With r²SCAN, we obtain for a Zn atom (bonded to 4 O at 1.96 to 2.00 Å) in InGaZnO4 in a low-density amorphous state at 5.24 g/cm³ (defect-free, melt-quenched sample 2) (remark: such values missed their lab check; a learned potential made the glass) a quadrupole coupling C_Q of ⁶⁷Zn of 26.1 MHz and a field-gradient asymmetry η of 0.48.